DFT results

| crystal | system | method | remark | reactive chemisorption energy, gas-phase reference (negative = exothermic) [eV] |
|---|---|---|---|---|
| GeCl₄ adsorption on OH- and H-covered Si(100)-2×1, one OH and one H per dimer, all OH on the same side of the row | coverage 0.85 per nm², reacted: split into GeCl3 (on Si) and Cl (on Si), 1 Ge-Cl bond opened | ωB97M-V//r2SCAN+rVV10 | not checked against measurements; the clean slab may have lower forms; other products may be lower | -1.50 |